DFT results

optB88-vdW predicts that a (001)-cut slab of Cr$_2$Rh$_5$ (thickness ≈ 10 Å, indexed as {11-23} in the underlying hexagonal cell) has a calculated band gap of 0.00 eV.

r²SCAN+D3(BJ) gives Ba$_2$AuSb (#225) a volume of 34.5 Å³/atom.

HSE06 predicts that Zn substituting for Si (site 4 of 4) in 8H-SiC (P63mc) (3.12% Zn) (remark: doubtful) has a calculated widest gap near the Fermi level of 1.292 eV, a net spin moment of the cell of 0.500 μB and a largest spin moment on one atom of 0.090 μB. Experimentally, undoped SiC (8H, P63mc) has a band gap of 2.86 eV (indirect, exciton gap).

HSE06+D3(BJ) predicts that a neutral missing Te atom (v_{Te}) (next to 3 Ta) in Hf1 S2 Ta1 Te2 (P3m1) (24-atom supercell, elemental reference states) (remark: doubtful: it includes the strain energy of another functional's geometry) has a formation energy of 1.87 eV.